Calculated properties

Task: estimate the SCAN result for Mg₂Ti₂Ru (No. 139).
Answer: magnetic moment 0.0 Bohr magnetons per atom

Q: What does r²SCANh give for Lu₁₅ScTi₇GeO₄₀ (No. 1)?
A: The magnetic moment is 0.0 Bohr magnetons per atom.

Task: estimate the DFT (r2SCAN) result for MgAl₁₀O₁₅ (No. 143).
Answer: magnetic moment 0.0 Bohr magnetons per atom

Task: estimate the r²SCAN+U result for AgMo₂(PO₄)₃ (No. 5).
Answer: magnetic moment 0.0 Bohr magnetons per atom